Crystal, Symmetry, Case, Functional, Surface energy [J/m2]
BaRu2Sb2, I4/mmm, (001) surface, r2SCAN meta-GGA, 0.59
AcPt2Pb2, "P4/nmm, #129", (100) face, r2SCAN meta-GGA, 0.63
Nb3Ru2CuSn3, "Imm2, #44", (010) face, r2SCAN meta-GGA, 1.87
CaNiGe3, "I4mm, #107", "(112) face, spin-restricted", r²SCAN+rVV10, 1.05